First-principles data

According to DFT-r2SCAN, intermetallic Co5Pd in P-3m1 (at 15 GPa) has a calculated band-gap energy of 0.00 eV.

Measurements on unstrained TiGe2 (Fddd) find a band gap of 0 eV (metallic, no gap). According to HSE03, TiSi2-type TiGe2 (+1% biaxial strain in the (001) plane) has a calculated band-gap energy of 0.00 eV.

According to CAM-B3LYP, the thallium tin sulfide Tl2Sn2S3 in C2/m has a calculated band-gap energy of 3.09 eV.

According to HISS+SOC, LaIr2Al2 in I4/mmm has a calculated band-gap energy of 0.00 eV.

At the DFT (LDA) level, the cesium potassium aluminum hydride Cs2KAlH6 in Fm-3m shows a calculated band-gap energy of 2.87 eV.

At the TM level, the barium tantalum tin oxide Ba2TaSnO6 in P4/mmm (-0.75% uniaxial strain along [110]) shows a calculated band-gap energy of 0.00 eV.

In the lab, GaP0.75As0.25 (alloy, F-43m) shows a band gap of 2.12 eV (300 K, indirect, single-crystal epitaxial film, optical measurement). At the DFT-PBEsol level, Ga4P3As in P3m1 (+1% biaxial strain in the (11-20) plane) shows a calculated band-gap energy of 0.90 eV.

At the MGGAC level, MgTiF6 in Fm-3m (on the lattice of MgZrF6) shows a calculated band-gap energy of 5.19 eV.

At the LAK level, the potassium cadmium zirconium oxide K2CdZrO4 in I-4 shows a calculated band-gap energy of 3.17 eV.

In the lab, unstrained BaTiO3 (perovskite, P4mm) shows a band gap of 3.3 eV (approximate). According to DFT-HSE06, rhombohedral BaTiO3 in R3m (+2.4% biaxial strain in the (0001) plane) has a calculated band-gap energy of 4.09 eV.

According to SCAN, Ba2SSe in P4/mmm has a calculated band-gap energy of 2.39 eV.

According to HISS, Mg3Rh2PtIn3 in P-62m has a calculated band-gap energy of 0.00 eV.

In the lab, BaZnOS (orthorhombic) shows a band gap of 3.9 eV. At the PBEsol+U+D4 level, BaZnOS in P63mc shows a calculated band-gap energy of 2.44 eV.

At the r2SCANh level, K2GeBr4 in C2/m shows a calculated band-gap energy of 3.19 eV.

According to HISS, Ta4GeSi7 in Pmm2 (on the lattice of W4GeSi7) has a calculated band-gap energy of 0.00 eV.

According to HISS, stannite Ag2CoSnS4 (+0.8% biaxial strain in the (100) plane) has a calculated band-gap energy of 2.17 eV.

According to r2SCAN+D3(BJ), Sn3SiS4Te4 in P1 has a calculated band-gap energy of 1.36 eV.

At the HSEsol level, Ba2LaPt3Sn3 in R32 shows a calculated band-gap energy of 0.00 eV.

At the DD-r2SCANH level, the cadmium mercury zinc sulfide CdHgZn2S4 in Cm (at 2 GPa) shows a calculated band-gap energy of 2.46 eV.

According to DFT-HSE06, SnSi4C5 in I-4m2 has a calculated band-gap energy of 1.94 eV.

At the HSEsol level, intermetallic TaRu in Pmmn (on the lattice of MoRu) shows a calculated band-gap energy of 0.00 eV.

At the DFT-HSE06 level, B3N2Sb in R32 shows a calculated band-gap energy of 1.03 eV.

At the HISS level, Zr4GeSi in I422 (-3% biaxial strain in the (100) plane) shows a calculated band-gap energy of 0.00 eV.

At the DFT-HSE06 level, the magnesium mercury nitride Mg2HgN2 in C2/m shows a calculated band-gap energy of 2.07 eV.

According to HSE12s+SOC, intermetallic MgCaPt2Al2 in P-3m1 has a calculated band-gap energy of 0.00 eV.

At the DFT-HSE06 level, Hg4CdS3Se2 in I4mm shows a calculated band-gap energy of 0.00 eV.

According to DD-RSH-CAM, the barium aluminum gallium oxide Ba4AlGa3O10 in Fmm2 has a calculated band-gap energy of 4.04 eV.

At the DFT-r2SCAN level, the yttrium scandium vanadium oxide YScV2O8 in I-4 (-0.75% biaxial strain in the (001) plane) shows a calculated band-gap energy of 2.87 eV.

According to DD-r2SCANH, Ga2Al2As3Sb in C2 has a calculated band-gap energy of 1.64 eV.

At the DFT-HSE06 level, Cd3Pb2STe4 in R3m (on the lattice of Cd3Hg2STe4) shows a calculated band-gap energy of 1.00 eV.

At the AM05 level, SrBaSSe in R3m shows a calculated band-gap energy of 2.28 eV.

According to r2SCAN+SOC, the beryllium zinc sulfide BeZnS2 in Pmn21 has a calculated band-gap energy of 3.30 eV.